Computed values

1. trigonal ordered Sc₀.₅Al₀.₅N [P3m1], Se incorporated on the N sublattice (Se(N)) (site 2 of 6), 1 in 18: GGA-PBE calculated widest gap in the density of states around E_F 2.701 eV, calculated energy of the lowest unoccupied state relative to the highest occupied state 0.000 eV
2. tetragonal InSi₂TaO₈ [I4̄m2], neutral O self-interstitial (Oᵢ), 36-atom cell: HSE06@PBE calculated widest gap in the density of states around E_F 5.111 eV, calculated energy of the lowest unoccupied state relative to the highest occupied state 5.111 eV